We ran MACE-MPA-0+D3(BJ) (machine-learned potential) on Ag2ZnSnSe3Te in Cm and found that its atomic volume is 27.3 Å3/atom.
We ran SevenNet-0 (machine-learned potential) on RuZr2Si3 in No. 194 and found that its GH is 47.16 GPa, its isotropic Young's modulus in the Voigt–Reuss–Hill (VRH) scheme is 129.5 GPa, its elastic stiffness constant C11 is 237.2 GPa, its elastic stiffness constant C12 is 147.9 GPa, its elastic stiffness constant C13 is 122.0 GPa and its elastic stiffness constant C33 is 276.6 GPa.
We ran rMS-RPBEl on Ti2WAl2 in C2/m (-2.4% biaxial strain in the (001) plane) and found that its DOS within ~0.2 eV of EF is 0.622 states/eV per atom.
We ran r²SCAN+rVV10 on Pt3TiS8 in No. 12 and found that its calculated min. direct gap is 0.711 eV.